DFT results

Task: estimate the transition-state theory on rev-vdW-DF2//r²SCAN+rVV10 (no better than guessing on published processes) result for the initial uptake of dichlorobis(cyclopentadienyl)hafnium after the inhibitor bis(dimethylamino)dimethylsilane (100 Pa; a layer with a one-molecule gap in each cell wherever it stays) on clean W(110) vs. amorphous SiO₂ with 4.1 OH/nm² (P_prec = 10 Pa) (remark: this method missed its lab check on sticking probabilities; first steps on ideal surfaces, not a film's selectivity; one patch of a glass that a learned potential made; the reference surface relaxed to a lower form; the slab has a lower form; this approach missed its lab check on selectivity; uptake on SiO2 may be too high; uptake on W(110) may be too high).
Answer: log10 of the uptake rate on W(110) over that on SiO2 (150 °C) 12.2